According to DFT-PBE, the niobium vanadium nitride Nb₂VN₃ (No. 164) has a N(E) within ~0.2 eV of E_F of 0.603 states/eV per atom.
At the DFT (LDA) level, the tantalum titanium silicide TaTiSi₄ (No. 38) shows a N(E) within ~0.2 eV of E_F of 0.434 states/eV per atom.
At the DFT (LDA) level, GeMoSi (No. 107) shows a N(E) within ~0.2 eV of E_F of 0.136 states/eV per atom.
At the DFT (LDA) level, AsGa₃P₃Sb (No. 8) shows a N(E) within ~0.2 eV of E_F of 0.111 states/eV per atom.
At the DFT-r2SCAN level, intermetallic MnFePd₆ (No. 225) (+3% (001) biaxial strain, out-of-plane dimension fixed) shows a N(E) within ~0.2 eV of E_F of 0.656 states/eV per atom and a largest local magnetic moment (spin contribution) of 4.162 μ_B.
At the DFT-PBE level, the yttrium aluminum silicide YAl₂Si₂ (No. 164) shows a N(E) within ~0.2 eV of E_F of 0.327 states/eV per atom.
At the DFT (LDA) level, a 2D sheet of Nb₃S₄Se₂ shows a N(E) within ~0.2 eV of E_F of 0.779 states/eV per atom.
According to DFT-PBE, WMoN2 (Pmm2) (+1% biaxial strain in the (010) plane) has a N(E) within ~0.2 eV of E_F of 0.510 states/eV per atom, an average band velocity magnitude at E_F of 5.614 10⁵ m/s, a strain energy of 3.895 meV per atom and a half-trace of the in-plane stress tensor (compression negative) of 6.051 GPa.
According to DFT-PBEsol, the hafnium tantalum chromium nitride HfTaCrN₃ (No. 44) has a N(E) within ~0.2 eV of E_F of 0.397 states/eV per atom, a spin polarisation near the Fermi level of -4.49 % and a largest local magnetic moment (spin contribution) of 2.079 μ_B.
At the DFT-r2SCAN level, HfTi2TaSi4 (Pmmm) (at 12 GPa) shows a N(E) within ~0.2 eV of E_F of 0.490 states/eV per atom.
At the DFT-PBE level, the zirconium tantalum tungsten carbide ZrTa₂WC₄ (No. 65) (+3% (010) biaxial strain, out-of-plane dimension fixed) shows a N(E) within ~0.2 eV of E_F of 0.337 states/eV per atom, a strain energy of 46.39 meV per atom and a half-trace of the in-plane stress tensor (compression negative) of 20.40 GPa.
At the DFT-PBE level, the rubidium lanthanum lead oxide RbLaPb₂O₆ (No. 123) (remark: doubtful) shows a N(E) within ~0.2 eV of E_F of 0.066 states/eV per atom.
At the DFT-PBEsol level, AuNi2SbO4 (P2/m) shows a N(E) within ~0.2 eV of E_F of 0.580 states/eV per atom.
At the BLYP level, intermetallic MoRu₂Al (No. 225) shows a N(E) within ~0.2 eV of E_F of 1.062 states/eV per atom and an average band velocity magnitude at E_F of 2.200 10⁵ m/s.
According to DFT-PBE, HfTiRuN3 (P3m1) has a N(E) within ~0.2 eV of E_F of 0.437 states/eV per atom.
At the PBE+D3(BJ) level, SSeTi (No. 156) shows a N(E) within ~0.2 eV of E_F of 0.263 states/eV per atom.
According to GFN1-xTB (tight binding), Ge₅Si₄Sn (No. 160) ((10-10)-plane biaxial strain: -1%) has a N(E) within ~0.2 eV of E_F of 0.051 states/eV per atom, a strain energy of 1.979 meV per atom and a half-trace of the in-plane stress tensor (compression negative) of -1.306 GPa.
According to DFT-PBEsol, CNZr₂ (No. 166) ((0001)-plane biaxial strain: +0.75%) has a N(E) within ~0.2 eV of E_F of 0.254 states/eV per atom, an average band velocity magnitude at E_F of 8.107 10⁵ m/s, a strain energy of 2.156 meV per atom and a half-trace of the in-plane stress tensor (compression negative) of 3.784 GPa.
According to DFT-PBEsol, B2 CuPd (Pm-3m) (remark: doubtful) has a N(E) within ~0.2 eV of E_F of 0.688 states/eV per atom.
According to DFT (LDA), NbMoSe4 (P-6m2) (-1.2% biaxial strain in the (0001) plane) (remark: doubtful: the differences between the cells may be largely numerical noise or rounding) has a N(E) within ~0.2 eV of E_F of 0.482 states/eV per atom.
According to DFT (LDA), intermetallic LaIrPb₃ (No. 107) has a N(E) within ~0.2 eV of E_F of 0.359 states/eV per atom.
According to DFT-r2SCAN, L10 GaTi ((001)-plane biaxial strain: +2.4%) has a N(E) within ~0.2 eV of E_F of 0.680 states/eV per atom, an average band velocity magnitude at E_F of 4.498 10⁵ m/s, a strain energy of 9.687 meV per atom and a half-trace of the in-plane stress tensor (compression negative) of 4.250 GPa.
According to DFT (LDA), cubic tantalum monocarbide has a N(E) within ~0.2 eV of E_F of 0.307 states/eV per atom and an average band velocity magnitude at E_F of 9.625 10⁵ m/s.
According to DFT-PBEsol, intermetallic TiMoCo (No. 46) ((100)-plane biaxial strain: -1.2%) has a N(E) within ~0.2 eV of E_F of 1.008 states/eV per atom, a strain energy of 4.761 meV per atom and a half-trace of the in-plane stress tensor (compression negative) of -4.735 GPa.
According to DFT (LDA), F₂MoP₂V (No. 187) has a N(E) within ~0.2 eV of E_F of 0.957 states/eV per atom and a largest local magnetic moment (spin contribution) of 0.000 μ_B.
According to DFT-r2SCAN, TiPtSiGe (Pmc21) (+4.5% biaxial strain in the (001) plane) has a N(E) within ~0.2 eV of E_F of 0.534 states/eV per atom, a strain energy of 31.11 meV per atom and a half-trace of the in-plane stress tensor (compression negative) of 6.698 GPa.
According to revPBE, CoAgSi2 (Pmc21) (-3% biaxial strain in the (100) plane, other dimensions held) has a N(E) within ~0.2 eV of E_F of 0.335 states/eV per atom.
According to optB88-vdW, Bi (P4/nmm) (at 2 GPa) has a N(E) within ~0.2 eV of E_F of 0.575 states/eV per atom.
According to DFT-PBEsol, BGe₂Nb (No. 160) has a N(E) within ~0.2 eV of E_F of 0.327 states/eV per atom and an average band velocity magnitude at E_F of 6.595 10⁵ m/s.
According to optB86b-vdW, Al5Co2MnPtNi (Pm) has a N(E) within ~0.2 eV of E_F of 0.482 states/eV per atom, a spin polarisation near the Fermi level of -7.14 % and a largest local magnetic moment (spin contribution) of 1.084 μ_B.
According to LDA+U, layered LiTiO2 (R-3m) has a N(E) within ~0.2 eV of E_F of 0.392 states/eV per atom and an average band velocity magnitude at E_F of 3.890 10⁵ m/s.
According to DFT-r2SCAN, CdTiCo6C2 (P4/mmm) (remark: doubtful) has a N(E) within ~0.2 eV of E_F of 0.514 states/eV per atom.